Calculated properties

According to HSE06, Ba2MoN3 (space group Cmce, No. 64) has a calculated band gap of 0.00 eV. According to HSE06, LiTiIrSi (space group F-43m, No. 216) has a calculated band gap of 1.82 eV.